DFT results

1. GaAlAsSb [R3m], ε_biax = -3% in the (0001) plane: N12-SX calculated band gap 0.38 eV
2. ScZnAlO4 [R3m], +2.4% uniaxial strain along [0001], other dimensions held: HSE06 hybrid DFT calculated band gap 4.86 eV
3. Sc2SiGeSe6 [R3]: PBE0 calculated band gap 2.65 eV
4. ScAlN2 [P3m1], -2.25% uniaxial strain along [11-20], other dimensions held: WC calculated band gap 3.06 eV